Computed values

formula, space group, case, theory, remark, orientationally averaged effective hole mass (harmonic average) [m0]
RbAu₃PBr, P3m1, -, PBE, -, 0.349
ordered Zn₀.₅Cd₀.₅S₀.₅Te₀.₂₅Se₀.₂₅, Fmm2, periodic 1/1 multilayer, PBEsol, -, 0.214
ordered Sn₀.₅Ge₀.₅Se₀.₂₅S₀.₂₅Te₀.₅, Pm, periodic 1/1 multilayer, LDA, -, 0.424
LuYO₃, P3m1, -, PBEsol, -, 0.856
ordered PbHf₀.₅Zr₀.₅O₃, P4mm, periodic 1/1 multilayer, PBE, -, 0.549
Pb₃CdSe₄, C2/m, -, r2SCAN, -, 0.215
Bi₂ScFeO₆, R3, periodic 1/1 multilayer, PBE, doubtful, 3.128
LiScSeS, P3m1, 4 + 4 superlattice, PBEsol, -, 0.774